Calculated properties

trigonal GaRu3Ti2 (P-3m1, no. 164) | r²SCAN | interband ε2 at 0.5 eV: 40 | interband ε2 at 0.75 eV: 25 | interband ε2 at 1 eV: 16 | interband ε2 at 1.25 eV: 12 | interband ε2 at 1.5 eV: 13 | interband ε2 at 2 eV: 30
Sr4SbI5 (C2/m) | r2SCAN+rVV10 | G: 10.2 GPa | Young's modulus E: 25.7 GPa | Poisson ratio (ν): 0.26 | theoretical density: 4.24 g cm⁻³ | bulk modulus B: 17.2 GPa | Ranganathan–Ostoja-Starzewski anisotropy index: 1.4
rhombohedral SnRu3Sc4 (R-3m, no. 166) | r²SCAN | G: 50.6 GPa | Young's modulus E: 135 GPa | Poisson ratio (ν): 0.33 | theoretical density: 7.09 g cm⁻³ | bulk modulus B: 132 GPa | Ranganathan–Ostoja-Starzewski anisotropy index: 0.38
orthorhombic SnLa (Cmcm, no. 63) | r²SCAN | average interband dielectric loss factor ε″ over the 800–2500 nm band: 17
cubic Mn4HfSc (F-43m, no. 216) | r²SCAN | net spin moment: 0.00 Bohr magnetons per atom
Pt2Cu3Zn8 (C2/m) | r²SCAN | bandwidth of hyperbolic dispersion: 0.00 eV | average interband dielectric loss factor ε″ over the 800–2500 nm band: 53
orthorhombic Bi2Y5Sb2 (Cmce, no. 64) | r2SCAN+rVV10 | magnitude of the Sb quadrupole coupling constant: 46.4 MHz | max. NQR freq. (Sb): 13.5 MHz
tetragonal Zn3Ir4Ti (I4/mmm, no. 139) | r²SCAN | real relative permittivity (n² − k²) at 633 nm: 7.8 | ε″(633 nm): 22
monoclinic PaK2RbS4 (P2/m, no. 10) | r2SCAN+rVV10 | average atomic basin volume of rubidium from Bader analysis: 26.5 Å^3 | average atomic basin volume of potassium from Bader analysis: 22.7 Å^3 | average atomic basin volume of protactinium from Bader analysis: 19.5 Å^3 | average atomic basin volume of sulfur from Bader analysis: 35.8 Å^3
tetragonal Ni2La2Sb (P4/mbm, no. 127) | r²SCAN | magnitude of the Ni quadrupole coupling constant: 29.2 MHz | max. NQR freq. (Ni): 14.6 MHz | EFG Vzz (Sb): -19.6 ×10²¹ V/m² | asymmetry parameter η of the Sb EFG tensor: 0.00 | magnitude of the Sb quadrupole coupling constant: 257 MHz | max. NQR freq. (Sb): 77.1 MHz
monoclinic Bi4Zn2Sr3 (C2/m, no. 12) | r2SCAN+rVV10 | real relative permittivity (n² − k²) at 633 nm: 8.3 | ε″(633 nm): 13
monoclinic NpEuO4 (C2/c, no. 15) | r²SCAN | magnitude of the spin contribution to the europium magnetic moment in the presence of SOC: 6.03 μ_B | magnitude of the spin contribution to the neptunium magnetic moment in the presence of SOC: 1.53 μ_B | net spin magnetic moment including spin–orbit interaction: 7.85 μB per formula unit
monoclinic ScCsSiS4 (P2_1/m, no. 11) | r2SCAN+rVV10 | E_above_hull: 15 meV atom⁻¹ | cohesive energy of the solid: 4.71 eV per atom | theoretical density: 3.16 g cm⁻³
orthorhombic AlIn2Sr3 (Pnma, no. 62) | r²SCAN | mean Bader effective charge QB of Sr: 1.31 e | mean Bader effective charge QB of In: -1.73 e | mean Bader effective charge QB of Al: -0.46 e
orthorhombic Y (yttrium) (Fmm2, no. 42) | r²SCAN | free-carrier plasma frequency: 2.31 eV | Fermi velocity vF (rms): 2.45 ×10⁵ m/s | figure of merit ρ0λ: 25.1 ×10⁻¹⁶ Ω m² | lowest free-carrier plasma energy: 0.57 eV | plasma frequency along the direction where it is highest: 2.94 eV | ρλ product along the best axis: 15.5 ×10⁻¹⁶ Ω m²
orthorhombic Ni3Ge (Pmmn, no. 59) | r²SCAN | real relative permittivity (n² − k²) at 633 nm: -6.2 | ε″(633 nm): 18